First-principles data

ZnCl2(ads) → ZnCl(ads) + Cl(ads) on the Co(0001) surface by rev-vdW-DF2 (remark: the saddle is mainly another motion than the bond's breaking; further bonds break past the saddle) => Zn-Cl distance in the transition state (breaking bond) 2.31 Å, magnitude of the transition state's imaginary frequency (rigid slab) 31 cm-1, net Bader charge on the adsorbate in the transition state -0.38 e, zero-point correction to the forward barrier -0.01 eV
SiClI adsorbate on NiSi2(111), Si-terminated by optB88-vdW//rev-vdW-DF2 (remark: the same calculation in rev-vdW-DF2 missed its lab check; some starts fell apart, so it may be short-lived) => formation energy (against HCl(g), SiH4(g), HI(g) and H2(g)) -2.11 eV